Simulation summary

Crystal; System; Functional; Remark; Result
clean Cu(111) + 9.1 Cl/nm²; recoil ejection of CuCl from the surface, outward-normal kick to the whole CuCl group incl. shared ligands, 9 Cu-Cu, 2 Cu-Cl and 2 Cl-Cu bonds to the surface, Cu 1.60 Å below the highest atom, 0.66 nm² cell, 0 K, single trajectory at 5.297 eV recoil; r²SCAN molecular dynamics; -; "change in potential energy ΔU at t = 16.43 fs 0.57 eV; change in potential energy ΔU at t = 33.85 fs 1.12 eV; change in potential energy ΔU at t = 54.49 fs 1.14 eV; change in potential energy ΔU at t = 76.49 fs 1.83 eV; change in potential energy ΔU at t = 97.16 fs 2.15 eV; change in potential energy ΔU at t = 120.81 fs 2.70 eV"
CH3-functionalized amorphous SiO2 (4.1 Si-CH3 per nm²); one impact of a neutral 25 eV Kr atom, 0° incidence, line of flight 0.98 Å from a H atom sitting 1.2 Å above the top and 1.54 Å from another H atom sitting 1.4 Å above the top, T_slab = 0 K, depths below the topmost host atom (negative above); r²SCAN molecular dynamics; "the total energy wasn't well conserved; one trajectory, not a mean; a learned potential made the glass"; "change in potential energy ΔU at t = 1.3 fs 0.00 eV; change in potential energy ΔU at t = 10.3 fs 0.29 eV; change in potential energy ΔU at t = 19.3 fs 1.75 eV; change in potential energy ΔU at t = 28.3 fs 4.49 eV; change in potential energy ΔU at t = 35.8 fs 6.56 eV; change in potential energy ΔU at t = 38.8 fs 7.01 eV"
β-Si3N4(0001) (clean, reconstructed surface); one impact of a neutral 25 eV He atom, projectile launched perpendicular to the surface, aimed to miss nitrogen 0.8 Å deep by 1.78 Å and silicon 1.9 Å deep by 0.46 Å, 0 K substrate, depths taken from the highest host atom, negative above it; r²SCAN molecular dynamics; "the pseudopotentials make the closest collision's repulsion too low; one trajectory, not a mean"; change in potential energy ΔU at t = 83.7 fs 3.65 eV
Si0.5Ge0.5(100)-(2×1) with one H on each dimer atom, then O added at 13.1 per nm²; recoil ejection of SiO2(OH)2 from the surface, kick along the outward normal to the group SiO2(OH)2 as a whole with ligands that it shared with its neighbours, which has 1 O-Ge and 1 O-Si bonds to the surface and whose Si lies 1.80 Å below the highest atom, 1.22 nm² cell at 0 K, one trajectory after a recoil of 12.43 eV; r²SCAN molecular dynamics; may be off, as the trajectory didn't conserve energy well; change in potential energy ΔU at t = 184.32 fs 9.35 eV
substrate-free single-layer h-BN; one impact of a neutral 25 eV Ne atom, vertical incidence, aimed 0.1 Å from the highest B, line passing 0.10 Å from an B and 1.38 Å from an N, both at z = 0 (the top), slab 0 K, depth below the host's top atom, negative above; r²SCAN molecular dynamics; one trajectory, not a mean; "change in potential energy ΔU at t = 0.8 fs 0.00 eV; change in potential energy ΔU at t = 5 fs 0.15 eV; change in potential energy ΔU at t = 9.3 fs 1.70 eV; change in potential energy ΔU at t = 14.5 fs 11.66 eV; change in potential energy ΔU at t = 16.4 fs 15.29 eV; change in potential energy ΔU at t = 34.2 fs 11.61 eV"
initially clean buckled-dimer Si(100)-p(2×2) with 16.9 F atoms added per nm²; one impact of a neutral 25 eV Ar atom, normal impact, aimed 0.1 Å from the top Si atom, perpendicular distances of the path 1.43 Å to F 0.7 Å above the top and 1.53 Å to F 0.7 Å above the top, slab temperature 0 K, depth zero at the host's highest atom, positive into the slab, negative above; r²SCAN molecular dynamics; "the total energy wasn't well conserved; one trajectory, not a mean"; "change in potential energy ΔU at t = 81.4 fs 15.80 eV; change in potential energy ΔU at t = 111.3 fs 16.13 eV; change in potential energy ΔU at t = 152.5 fs 15.37 eV; change in potential energy ΔU at t = 527.3 fs 9.12 eV"
rearranged form of amorphous HfO2 with F, then modified (O replaced by 2 F: 1.7 per nm²); recoil ejection of HfF from the surface, outward-normal kick to HfF (5× Hf-O, 2× Hf-F surface bonds, Hf at −3.35 Å relative to the highest atom), 1.19 nm² cell area, 0 K, one trajectory, 18.64 eV recoil; r²SCAN molecular dynamics; "may be off, as the trajectory didn't conserve energy well; a learned potential made the glass"; "change in potential energy ΔU at t = 13.77 fs 1.99 eV; change in potential energy ΔU at t = 25.37 fs 4.01 eV; change in potential energy ΔU at t = 39.99 fs 5.59 eV; change in potential energy ΔU at t = 57.12 fs 6.48 eV; change in potential energy ΔU at t = 76.79 fs 8.17 eV; change in potential energy ΔU at t = 96.63 fs 9.58 eV"
F-modified TiN(100) (N → 3 F, 5.6 per nm²), initially bare; recoil ejection of F from the surface, T = 0 K, cell area A = 0.71 nm², E_recoil = 10.77 eV, outward and ⊥ surface, F bound to 3 substrate Ti atoms, height −2.81 Å relative to the topmost atom, single trajectory; r²SCAN molecular dynamics; -; "change in potential energy ΔU at t = 5.21 fs 0.67 eV; change in potential energy ΔU at t = 10.69 fs 2.04 eV; change in potential energy ΔU at t = 15.65 fs 3.55 eV; change in potential energy ΔU at t = 22.46 fs 5.11 eV; change in potential energy ΔU at t = 30.44 fs 5.82 eV; change in potential energy ΔU at t = 37.9 fs 6.15 eV"
initially bare Al(110), then modified (added Cl: 13.3 per nm²); recoil ejection of AlCl from the surface, kick along the outward normal to the group fragment of 1 Al and 1 Cl as a whole with ligands that it shared with its neighbours, which has 6 Al-Al and 1 Cl-Al bonds to the surface and whose Al lies 5.69 Å below the highest atom, 0.90 nm² cell at 0 K, one trajectory after a recoil of 6.039 eV; r²SCAN molecular dynamics; may be off, as the trajectory didn't conserve energy well; "change in potential energy ΔU at t = 1067.74 fs 3.73 eV; change in potential energy ΔU at t = 1098.91 fs 3.75 eV; change in potential energy ΔU at t = 1145.66 fs 3.72 eV"
fluorinated anatase TiO2(001), with 4.7 terminal F per nm²; recoil ejection of Ti from the surface, T = 0 K, cell area A = 1.28 nm², E_recoil = 15.93 eV, outward and ⊥ surface, Ti bound to 5 substrate O atoms, height −1.67 Å relative to the topmost atom, single trajectory; r²SCAN molecular dynamics; -; "change in potential energy ΔU at t = 88.8 fs 11.57 eV; change in potential energy ΔU at t = 121.8 fs 12.37 eV; change in potential energy ΔU at t = 151.75 fs 12.55 eV"
bare Ir(111); recoil ejection of Ir from the surface, kick 25° from the outward normal at a random open azimuth to the Ir atom, which has 9 Ir-Ir bonds to the surface and is outermost, 0.76 nm² cell at 0 K, one trajectory after a recoil of 12.25 eV; r²SCAN molecular dynamics; -; "change in potential energy ΔU at t = 162.77 fs 8.41 eV; change in potential energy ΔU at t = 217.99 fs 9.07 eV; change in potential energy ΔU at t = 305.66 fs 9.14 eV"
clean W(110) + 1.2 Cl/nm²; recoil ejection of WCl from the surface, whole WCl group kicked away from the surface along its normal, ligands shared with neighbours included, 10 W-W and 2 Cl-W surface bonds, W 1.91 Å below the topmost atom, 0.85 nm² slab cell at 0 K, single trajectory, 11.95 eV recoil; r²SCAN molecular dynamics; -; "change in potential energy ΔU at t = 175.95 fs 9.86 eV; change in potential energy ΔU at t = 242.75 fs 10.14 eV; change in potential energy ΔU at t = 349.92 fs 10.31 eV"